Simulation summary

We ran RPBE//rev-vdW-DF2 on adsorbed BHN(C(CH<sub>3</sub>)(NCH(CH<sub>3</sub>)<sub>2</sub>))(CH(CH<sub>3</sub>)<sub>2</sub>) on cobalt (0001) (remark: the same calculation in rev-vdW-DF2 missed its lab check) and found that its E<sub>f</sub> (vs. BH<sub>3</sub>(g), NH<sub>3</sub>(g), CH<sub>4</sub>(g), H<sub>2</sub>(g)) is 7.24 eV.
When interstitial fluorine in amorphous indium gallium zinc oxide (In:Ga:Zn = 1:3:2) (site occupied as fluoride at defect charge -1, F bound 1.91 Å from Ga and 2.16 Å from Zn, electron chemical potential at the CBM, ½F<sub>2</sub> reference state) is calculated with HSE06 (relaxed in HSE06) (remark: a learned potential made the glass; not checked against measurements; one site in one model), the defect formation energy E^f[X^q] for q = -1 is -3.59 eV.
We ran r2SCAN+rVV10//rev-vdW-DF2 on Mo(C6H6)(NH3) adsorbed on Mo/N-terminated β-Mo2N(001) (remark: the same calculation in rev-vdW-DF2 missed its lab check; close to its periodic image, so may depend on the cell's size; some starts fell apart, so it may be short-lived) and found that its formation energy relative to Mo(s), CH<sub>4</sub>(g), NH<sub>3</sub>(g) and H<sub>2</sub>(g) is 5.44 eV.
When CH<sub>3</sub>CCH<sub>2</sub> adsorbed on the Cu(111) surface is calculated with RPBE//rev-vdW-DF2 (remark: the same calculation in rev-vdW-DF2 missed its lab check), the formation energy referenced to gas-phase CH<sub>4</sub> and H<sub>2</sub> is 4.48 eV.